Computed values

Compound & Space group & System & Theory & Remark & Isotropic ⁶⁹Ga hyperfine coupling a [MHz] & Axial ⁶⁹Ga hyperfine coupling b (A∥ = a + 2b) [MHz] \\
\hline
wurtzite GaN & P63mc & Li on Ga's site next to interstitial Li, charge +1, spin 1, about Cs symmetry, nucleus: Ga with 4 N at 1.91 to 1.98 Å and 1 Li at 2.63 Å, 1.98 Å from the atom with the most spin, mean of 2 alike & PBEsol on HSE06 geometries & the isotropic part lacks core polarization & -32.0 & 1.02 \\
β-Ga2O3 & C2/m & Rh on Ga's site, charge +2, spin 1, on the Ga site with 6 O at a mean 2.00 Å, about Cs symmetry, nucleus: Ga with 4 O at 1.81 to 1.91 Å, 3.41 Å from the atom with the most spin, mean of 2 alike & r2SCAN on HSE06 geometries & the isotropic part lacks core polarization; in a test radical the isotropic part was over 25% off the all-electron value & -15.5 & 0.81 \\
cubic gallium monoarsenide & - & substitutional Ir impurity at the Ga site (IrGa), charge 0, spin 1, about Cs symmetry, nucleus: Ga with 4 As at 2.45 Å, 4.05 Å from the atom with the most spin, mean of 2 alike & PBEsol on HSE06 geometries & the ground state is unsure; the isotropic part lacks core polarization & 50.3 & 3.10 \\